Calculated properties

MS1 predicts that rhombohedral ZrSi5C6 (R3) has a conduction-band effective mass of 0.49 m_e.